| formula | symmetry | system | theory | remark | result |
|---|---|---|---|---|---|
| β-Ga2O3 | C2/m | Hf on Ga's site next to a vacancy of Ga, charge -1, spin 1/2, on the Ga site with 4 O at a mean 1.84 Å and the Ga site with 4 O at a mean 1.84 Å, about Cs symmetry, nucleus: O with 2 Ga at 1.98 to 1.99 Å, with the most spin | r2SCAN on HSE06 geometries | this charge is never the stable one | CQ(¹⁷O) -14.0 MHz; atomic spin population (Voronoi partitioning) 0.896 electrons |
| monoclinic HfO2 | P21/c | Lu on Hf's site next to Ta on Hf's site, charge -1, spin 1/2, about C1 symmetry, nucleus: O with 1 Ta at 2.03 Å and 2 Hf at 2.07 to 2.12 Å, 2.03 Å from the atom with the most spin | r2SCAN on HSE06 geometries | - | CQ(¹⁷O) -1.49 MHz; atomic spin population (Voronoi partitioning) 0.034 electrons |
| A-type La2O3 | - | nitrogen substituting for oxygen adjacent to nitrogen substituting for oxygen, charge +2, spin 1, on the O site with 6 La at a mean 2.73 Å and the O site with 4 La at a mean 2.39 Å, about Cs symmetry, nucleus: O with 4 La at 2.36 to 2.42 Å, 3.15 Å from the atom with the most spin, mean of 2 alike | DD-PBE0 on HSE06 geometries | the sign means little, as η is near 1 | CQ(¹⁷O) 0.48 MHz |
| MgO | - | boron substituting for magnesium adjacent to nitrogen substituting for oxygen, charge -1, spin 1/2, about Cs symmetry, nucleus: O with 1 B at 1.50 Å and 5 Mg at 2.10 to 2.35 Å, 1.5 Å from the atom with the most spin | r2SCAN on HSE06 geometries | this charge is never the stable one | CQ(¹⁷O) -3.85 MHz; atomic spin population (Voronoi partitioning) 0.055 electrons |
| m-ZrO2 | - | chlorine substituting for oxygen adjacent to fluorine substituting for oxygen, charge +1, spin 1/2, on the O site with 3 Zr at a mean 2.09 Å and the O site with 3 Zr at a mean 2.09 Å, about C1 symmetry, nucleus: O with 4 Zr at 2.17 to 2.26 Å, 2.17 Å from the atom with the most spin | r2SCAN on HSE06 geometries | - | CQ(¹⁷O) -1.06 MHz; atomic spin population (Voronoi partitioning) 0.034 electrons |
| HfZrO4 | Pc | Ga on Hf's site next to W on Hf's site, polar orthorhombic phase, Hf and Zr in alternate (001) planes, charge -2, spin 3/2, about C1 symmetry, nucleus: O with 1 Zr at 2.11 Å, 1 Hf at 2.12 Å and 1 W at 2.12 Å, 2.12 Å from the atom with the most spin | DD-PBE0 on HSE06 geometries | the sign means little, as η is near 1 | CQ(¹⁷O) 2.09 MHz |
| InGaZnO4 | P2/m | interstitial N, Ga and Zn ordered in rows, charge 0, spin 1/2, about Cs symmetry, nucleus: O with 1 N at 1.34 Å and 2 In at 2.15 Å, 1.34 Å from the atom with the most spin | PBEsol on HSE06 geometries | the sign means little, as η is near 1 | CQ(¹⁷O) 10.4 MHz |
| AlN | - | oxygen substituting for nitrogen adjacent to yttrium substituting for aluminum, charge 0, spin 1/2, about C1 symmetry, nucleus: O with 3 Al at 1.83 to 2.01 Å and 1 Y at 2.22 Å, part of the defect, 2.01 Å from the atom with the most spin | r2SCAN on HSE06 geometries | this charge is never the stable one | CQ(¹⁷O) 2.64 MHz; atomic spin population (Voronoi partitioning) 0.079 electrons |
| ZnO | - | rhodium substituting for zinc, charge +2, spin 1/2, about Cs symmetry, nucleus: O with 4 Zn at 1.94 to 1.98 Å, 4.95 Å from the atom with the most spin, mean of 2 alike | r2SCAN on HSE06 geometries | - | CQ(¹⁷O) -0.46 MHz; atomic spin population (Voronoi partitioning) 0.010 electrons |
| alpha-quartz SiO2 | No. 154 | tin substituting for silicon adjacent to zirconium substituting for silicon, charge +1, spin 1/2, about C1 symmetry, nucleus: O with 1 Si at 1.62 Å and 1 Zr at 1.93 Å, 2.57 Å from the atom with the most spin | r2SCAN on HSE06 geometries | - | CQ(¹⁷O) -2.43 MHz; atomic spin population (Voronoi partitioning) 0.054 electrons |
| sapphire (Al2O3) | - | lanthanum substituting for aluminum adjacent to copper at an interstitial site, charge +3, spin 1, about C1 symmetry, nucleus: O with 4 Al at 1.90 to 2.13 Å and 1 Cu at 1.92 Å, 1.92 Å from the atom with the most spin | HSE06 hybrid DFT | the sign means little, as η is near 1 | CQ(¹⁷O) -3.46 MHz; asymmetry parameter η 0.94 |
| hafnon (HfSiO4) | - | fluorine substituting for oxygen adjacent to fluorine substituting for oxygen, charge +1, spin 1/2, about C2 symmetry, nucleus: O with 1 Si at 1.63 Å and 2 Hf at 2.19 to 2.24 Å, 1.63 Å from the atom with the most spin, mean of 2 alike | r2SCAN on HSE06 geometries | this charge is never the stable one; the sign means little, as η is near 1 | CQ(¹⁷O) -3.17 MHz |
| bixbyite In2O3 | - | nitrogen substituting for oxygen adjacent to titanium substituting for indium, charge +1, spin 1/2, on the In site with 6 O at a mean 2.19 Å, about C1 symmetry, nucleus: O with 4 In at 2.14 to 2.23 Å, 2.87 Å from the atom with the most spin | r2SCAN on HSE06 geometries | this charge is never the stable one | CQ(¹⁷O) 1.16 MHz; atomic spin population (Voronoi partitioning) 0.033 electrons |
| c-BN | - | oxygen substituting for nitrogen adjacent to sulfur substituting for nitrogen, charge +1, spin 1/2, about Cs symmetry, nucleus: O with 3 B at 1.54 to 1.55 Å, part of the defect, 2.11 Å from the atom with the most spin | r2SCAN on HSE06 geometries | this charge is never the stable one | CQ(¹⁷O) 6.96 MHz; atomic spin population (Voronoi partitioning) 0.076 electrons |
| 4H-SiC | P63mc | Sc on Si's site next to interstitial O, 4H polytype, charge 0, spin 1/2, on the quasi-cubic site of Si, about Cs symmetry, nucleus: O with 1 C at 1.36 Å, 1 Si at 1.66 Å and 1 Sc at 2.03 Å, part of the defect, 1.36 Å from the atom with the most spin | r2SCAN on HSE06 geometries | - | CQ(¹⁷O) 8.66 MHz; atomic spin population (Voronoi partitioning) 0.076 electrons |
| zircon-type ZrSiO4 | - | nitrogen substituting for oxygen adjacent to phosphorus substituting for silicon, charge -1, spin 1/2, about C1 symmetry, nucleus: O with 1 Si at 1.61 Å and 2 Zr at 2.19 to 2.21 Å, 2.21 Å from the atom with the most spin | r2SCAN on HSE06 geometries | this charge is never the stable one; the sign means little, as η is near 1 | CQ(¹⁷O) -2.50 MHz |
| rutile GeO2 | P42/mnm | Co on Ge's site, charge 0, spin 1/2, about D2h symmetry, nucleus: O with 3 Ge at 1.87 to 1.91 Å, 3.35 Å from the atom with the most spin, mean of 4 alike | r2SCAN on HSE06 geometries | - | CQ(¹⁷O) 7.85 MHz; atomic spin population (Voronoi partitioning) 0.002 electrons |